Formula, Space group, Case, Theory, Remark, Result
"SiBrI/ZrSi2(021) (c < a < b setting, Si-terminated)", -, -, rev-vdW-DF2, -, shortest bond from adsorbate Si to surface Si 2.39 Å; shortest adsorbate-to-substrate Si–Zr bond distance 3.29 Å; d(Br–Si) in the adsorbate 2.28 Å; d(Si–I) in the adsorbate 2.55 Å
3C-SiC, F-43m, "B on C's site next to interstitial H, 3C polytype, charge +1, spin 1/2, about C2v symmetry, nucleus: Si with 4 C at 1.88 to 1.90 Å, 4.78 Å from the atom with the most spin, mean of 2 alike", DD-PBE0 on HSE06 geometries, probably depends on the cell's size; the isotropic part lacks core polarization, isotropic part of the ²⁹Si hyperfine tensor 4.19 MHz; ²⁹Si anisotropic hyperfine parameter b (with A∥ = a + 2b) -2.22 MHz
TiN(100) surface with one top-plane N atom replaced by Sn, -, Sn relaxes off the site, RPBE on rescaled rev-vdW-DF2 geometries, the same calculation in rev-vdW-DF2 missed its lab check on pure metals, "substitution energy (Sn taken from solid α-Sn, N returned to gaseous NH3 minus 3/2 H2) 1.27 eV; solute segregation energy (zero at the corresponding site 4.3 Å deep, negative where this site is more stable) -8.87 eV"
"HCl* → Cl* + H*, IrAl(110), Al/Ir-terminated, 7.8 Cl·nm⁻² pre-adsorbed", -, 1.02 nm² cell, optB88-vdW//rev-vdW-DF2, "not checked against measurements; the layer rearranges into a higher form than its reference, and a lower one may exist", reaction energy with each species adsorbed separately 0.05 eV
a single Ta adatom on Rh(111) under 3% of biaxial tension, -, -, PBEsol, -, "shortest adatom–Rh bond length at the saddle point of the hop with the lowest activation energy 2.26 Å; saddle-point height over the outermost atom of the clean surface, lowest-energy hopping path 1.58 Å; Bader charge at the transition state for the most favourable hop 1.03 e; abs(μ_spin) on the adatom (Hirshfeld, easiest-hop saddle) 0.00 μ_B"
reaction Si3H8* → SiH3SiH2* + SiH3* on Si-terminated MnP-type RhSi(011) (axes b < a < c) precovered with 4.4 CH2CHCH2 per nm², -, 1.58 nm² cell, harmonic transition-state theory on RPBE//rev-vdW-DF2, "no saddle, and the path may rise further", "log10 of the reactive sticking coefficient at 300 °C, neglecting site blocking by the layer -31.1"
6-atom tin cluster adsorbed on the α-cristobalite SiO2(101) surface bearing 2.4 trimethylsiloxy and 2.4 OH groups per nm², -, "lowest form found, unreacted with the surface", rev-vdW-DF2, the same calculation in r2SCAN+rVV10 missed its lab check; may include a change of the surface itself; the program warned about an electronic state, "cohesive energy per atom of the adsorbed cluster, including its bonding to the surface, vs. free atoms (positive = bound) 2.73 eV"
bare Ge(100) p(2×2) surface with tilted dimers, -, "Al atom (in CH3Al; bonded to C, and to 3 Ge of the surface) of the adsorbed product of the step AlMe2* → AlMe* + Me* (earlier: AlMe3 monomer dissociates at its bond to Me), coverage 0.78 per nm²", r2SCAN ΔSCF on r2SCAN+rVV10 geometries, "its lab check passed, but had no case like this; its calibration, in a metal, may not carry over; the product may have lower forms", "EB(Al 2p3/2) (adsorbate-free surface E_vac = 0, calibrated to one experimental line) 77.84 eV"